Computed values

- tetragonal Y3AgAl2 in P4/mmm, No. 123: r²SCAN plasma frequency 3.04 eV, rms Fermi velocity 3.74 ×10⁵ m/s, resistivity times mean free path 22.4 ×10⁻¹⁶ Ω m², lowest plasma frequency 2.99 eV, highest plasma frequency 3.15 eV, resistivity times mean free path along best axis 21.3 ×10⁻¹⁶ Ω m²
- tetragonal Y2Cu4ZnSi3 in P-4m2, No. 115: r²SCAN states at the Fermi level per eV per atom of its element (Y 4d) 0.57, states at the Fermi level per eV per atom of its element (Cu 3d) 0.10, states at the Fermi level per eV per atom of its element (Zn 3d) 0.010, states at the Fermi level per eV per atom of its element (Si 3p) 0.29
- rhombohedral Fe3Ir in R-3m, No. 166: r²SCAN plasma frequency 5.57 eV, rms Fermi velocity 6.31 ×10⁵ m/s, resistivity times mean free path 11.2 ×10⁻¹⁶ Ω m², lowest plasma frequency 5.23 eV, highest plasma frequency 6.20 eV, resistivity times mean free path along best axis 8.47 ×10⁻¹⁶ Ω m²
- tetragonal gallium(II) oxide (GaO) in P41212, No. 92: GW (G₀W₀@r²SCAN) calculated least direct gap 5.74 eV, quasiparticle weight at valence top 0.79, quasiparticle weight at conduction bottom 0.82, calculated band gap with spin-orbit coupling 5.68 eV, calculated least direct gap with spin-orbit coupling 5.73 eV